DFT results

compound & case & functional & off-center displacement of Sb [Å] \\
\hline
ZB InAs & Sb dopant on an In site, q = +2 & DFT-r2SCAN & 0.00 \\